DFT results

P on a Cu site at the Σ5 (310)[001] symmetric tilt grain boundary of θ-phase CuAl₂, one solute atom per 0.91 nm²; r²SCAN (remark: not checked against measurements; the solute relaxes over 1 Å off that site); impurity segregation energy at the most favourable site with respect to a substitutional lattice site in bulk CuAl₂ (negative = exothermic) -0.46 eV